DFT results

[DD-r2SCANH with spin-orbit coupling] RhSiSe in P21/c: E_g^dir − E_g (DD-r2SCANH) = 0.12 eV
[HSE06+D3] MgMo2(OH)Te4Br in P3m1: computed minimum direct band gap = 0.96 eV, D_calc = 6.97 g/cm^3, E_hull (compound itself excluded from the hull) = 66 meV atom⁻¹
[r2SCAN, from the Fermi surface] Mo2Co in I4/mcm: mean plasma frequency = 3.46 eV
[r2SCAN+rVV10] KLaCd2Te2S2 in R-3m: D_calc = 4.68 g/cm^3, cohesive energy = 3.70 eV atom⁻¹